First-principles data

| crystal | symmetry | system | functional | remark | substitutional energy [eV] |
|---|---|---|---|---|---|
| Bi2Sb2STe5 | Cm | As substituting for Te (site 5 of 5), 1 in 15 | DFT (LDA) | doubtful: it includes the strain energy of another functional's geometry | 0.64 |
| Sc12TiIn3 | P4/mmm | Al substituting for In (site 1 of 2), 1 in 6 | AM05 | doubtful: it includes the strain energy of another functional's geometry | 0.20 |